bare Ir(111) slab, surface Ir atom (bonded to 9 Ir, and to N of the adsorbate; 0.1 Å above the adsorbate-free surface's top heavy atom; one of 3 alike) beside adsorbed atomic N, coverage 0.98 per nm² / PBEsol ΔSCF on r2SCAN+rVV10 geometries / Ir 4f7/2 BE (vs. E_F, one-point calibration to experiment): 60.75 eV / ΔBE(Ir 4f7/2) vs. the substrate peak: -0.06 eV